First-principles data

DFT (PBE) gives TaNbO5 in Pmc21 (-1.5% uniaxial strain along [010]) an electron effective mass of 0.75 m_e.
r2SCAN+D3(BJ) predicts that ordered W0.5Mo0.5Se2 in No. 187 (+2% biaxial strain in the (0001) plane, other dimensions held) has an electron effective mass of 0.68 m_e.
DFT (PBEsol) gives In3ScO6 in No. 155 an electron effective mass of 0.27 m_e.
WC gives NiZnTi2O6 in No. 146 (-2% uniaxial strain along [1-100]) (remark: doubtful) an electron effective mass of 2.60 m_e.
r2SCAN meta-GGA gives In2AlP2As in No. 119 an electron effective mass of 0.11 m_e.
DFT (PBEsol) predicts that SrSnTi2O6 in No. 123 (at 2 GPa) (remark: doubtful) has an electron effective mass of 0.59 m_e.
RPBE gives BeZnSeTe in No. 156 (-1.5% biaxial strain in the (0001) plane) an electron effective mass of 0.20 m_e.
optB88-vdW gives SbPO5 in No. 15 (+1.2% shear strain between [010] and [100]) an electron effective mass of 0.65 m_e.
AM05 predicts that cubic perovskite AlBiO3 (at 2.5 GPa) has an electron effective mass of 0.19 m_e.
AM05 gives lead zirconate titanate 50/50 in No. 99 an electron effective mass of 0.84 m_e.
DFT (PBEsol) gives K2AgBi in Cmcm (+0.75% uniaxial strain along [100]) an electron effective mass of 0.16 m_e.
r2SCAN meta-GGA predicts that BaCdOSe in No. 6 (on the lattice of BaHgOSe) has an electron effective mass of 0.32 m_e.
DFT (PBE) gives Ga3AlO6 in Cm (+3.6% uniaxial strain along [100], other dimensions held) an electron effective mass of 0.27 m_e.
DFT (PBEsol) gives ScGaAl2N4 in No. 8 an electron effective mass of 0.28 m_e.
DFT (PBE) predicts that cubic LaAlO3 in Pm-3m (+1% uniaxial strain along [110]) has an electron effective mass of 0.59 m_e.
DFT (PBE) predicts that ordered In0.75Ga0.25P in No. 6 has an electron effective mass of 0.06 m_e.
r2SCAN meta-GGA gives SrCaSn2O6 in No. 123 (on the lattice of SrPbSn2O6) an electron effective mass of 0.22 m_e.
r2SCAN meta-GGA gives MoSeTe in No. 160 an electron effective mass of 0.53 m_e.
SCAN predicts that LiLaSb2O7 in No. 119 (-1.5% biaxial strain in the (001) plane) has an electron effective mass of 0.31 m_e.
mBJ predicts that RbLiTa2O6 in No. 160 has an electron effective mass of 0.85 m_e.
GFN1-xTB (tight binding) predicts that SnSi5C6 in P3m1 has an electron effective mass of 0.74 m_e.
r2SCAN meta-GGA gives ordered Ge0.5Si0.5O2 in No. 187 an electron effective mass of 0.54 m_e.
DFT (PBEsol) predicts that SnGe3Si2N8 in No. 6 (+6.75% shear strain between [001] and [010]) has an electron effective mass of 0.30 m_e.
BLYP+D3 predicts that Na2CuP in No. 63 (+2.4% uniaxial strain along [100]) has an electron effective mass of 0.25 m_e.
DFT (PBE) gives Ba2Cd2BiAsF2 in No. 99 (+1% biaxial strain in the (001) plane) an electron effective mass of 0.20 m_e.
DFT (PBE) predicts that wurtzite magnesium telluride in No. 186 (+1.5% biaxial strain in the (0001) plane, other dimensions held) has an electron effective mass of 0.17 m_e.
BLYP+D3 predicts that Cd2ZnTe3 in No. 8 (+1% uniaxial strain along [001]) has an electron effective mass of 0.05 m_e.
DFT (PBE) gives InGaO3 in No. 194 (-0.8% biaxial strain in the (0001) plane) an electron effective mass of 0.18 m_e.
RPBE predicts that BaAl2HfO6 in No. 155 has an electron effective mass of 0.65 m_e.
DFT-LDA predicts that ZrSn2S6 in C2/m (-2.25% biaxial strain in the (001) plane) has an electron effective mass of 0.64 m_e.
GFN1-xTB (tight binding) predicts that B3P2As in No. 119 (+1% uniaxial strain along [100]) has an electron effective mass of 0.44 m_e.
DFT (PBEsol) gives GeSi3O8 in P3 (+1.6% uniaxial strain along [0001], other dimensions held) an electron effective mass of 0.63 m_e.